Zn8Cu3Sr3 [Immm], substitutional aluminum on the zinc site (Al_Zn) (4-fold site), x_Al = 12.5% by HISS -> mean density of states in a window of roughly ±0.4 eV centred on E_F 0.324 states/eV per atom
(0 0 1)-oriented TiYF6 surface [Fm-3m], film thickness 4.1 Å by PBEsol -> work function 3.81 eV